{"formula": "TaSn4Se10", "sg": "P-3m1, no. 164", "xc": "HISS", "remark": "doubtful: the cell's symmetry or starting geometry may have kept it from a lower structure", "density of states within about 0.4 eV of the Fermi level [states/eV per atom]": 0.168}
{"formula": "FeBi2SnO6", "sg": "P21/c, no. 14", "case": "(0 1 0) surface, 12.0 Å thin film", "xc": "HSE06", "largest spin moment on one atom [μB]": 3.541}